Simulation summary

Co₂ZnSi (cobalt zinc silicide) (space group P4/mmm, no. 123), (110) surface, 3.8 Å thick film / DFT-r2SCAN / γ_surf: 2.22 J m⁻²
L12 GaFe₃ (space group Pm3̄m, no. 221), Pb replacing Ga, 1 of 8 replaced / DFT-r2SCAN / lattice parameter a: 3.677 Å / mean dopant-site bond length (CN = 12): 2.682 Å / ΔV/V (per-atom volumes): 2.910 %
Ni₂InGa₂ intermetallic, film with its surfaces parallel to the (101̄0) planes, roughly 11 angstroms thick, using the ordered phase's crystallographic axes, outermost gallium atoms replaced by zinc / DFT (LDA) / electron work function: 4.74 eV
HgGa₂Se₂ (mercury gallium selenide) (space group C2/m, no. 12), (010) surface, 7.5 Å thick film / TM / theoretical VBM–CBM gap: 0.62 eV